nitrosyl chloride in Cm by HSE06+D3 → average volume per atom 20 Å3/atom
YMoO4 in I41/a by r²SCAN → average volume per atom 12 Å3/atom